First-principles data

AlInCu2Se2S2 (space group P1) was studied in hybrid DFT (HSE06), where its theoretical lowest direct bandgap equals 1.76 eV.

SnPt2Y (space group P63/mmc) was studied in DFT (r2SCAN), where its width of the energy window where the principal components of Re ε differ in sign equals 0.00 eV, its chroma C* equals 13, its lightness in CIE L*a*b* colour space equals 70.9, its redness (a*) equals 8, its color coordinate b* equals 10 and its minimum plasma energy over polarizations equals 3.13 eV.